Computed values

At the PBEsol+DMFT level, the O_i^{0} defect in Co9B2Ge4 (I-42m) (30-site supercell) shows a largest lasting moment of a d shell in the paramagnet of 0.423 μB and a largest instantaneous moment of a d shell of 1.479 μB.
At the optB88-vdW level, a (010) slab of Al4RhIr (C2/m) (7.1 Å thick film) shows a work function of 4.7 eV.
According to HSE06, a neutral In vacancy in Sr5Ag2In (Fmmm) (32-atom cell) has a density of states within about 0.4 eV of the Fermi level of 0.644 states/eV per atom.
At the SOGGA level, a neutral O vacancy (site 2 of 2) in Cd2HfSnO6 (R3) (30-atom cell, from the pure elements) (remark: doubtful: it includes the strain energy of another functional's geometry) shows a formation energy of 3.8 eV.
At the r2SCAN level, the Sc_Ca defect in infinite-layer CuCaO2 (1 of 8 replaced) shows a substitution energy of -1.4 eV.
According to r²SCAN+rVV10, hexagonal Ge2Bi2Te5 (P-3m1) has a lattice constant a of 4.301 Å and a lattice constant c of 17.47 Å. When it is measured, a = 4.3, c = 17.366 Å (trigonal, 293 K).
At the HSE06+D3(BJ) level, an ultrathin sheet of Nb2Te (P4/nmm) (1 layer thick) (remark: doubtful: it includes the strain energy of another functional's geometry) shows a formation energy of -0.2 eV per atom.
At the PET-MAD-S 1.6 (machine-learned potential) level, a (100) slab of Pb4Se3Te (Imm2) (9.3 Å thick film) shows a surface energy of 0.3 J/m².
At the HSE06 level, Tl2ScLiF6 (Fm-3m) shows a lattice constant a of 8.440 Å.
At the r2SCAN level, the C_Si^{0} defect (site 1 of 2) in Ti2NbSi2C5 (P3m1) (supercell size: 30 atoms, reference: pure elements) shows a formation energy of 4.5 eV.
According to PET-MAD-S 1.6 (machine-learned potential), PtRaBr2Cl4 (C2) has a volume of 29 Å³ per atom.
According to r2SCAN, the (11-20) surface of CaRu2O6 (P-31m) (10.4 Å film) has an ionization energy of 5.3 eV.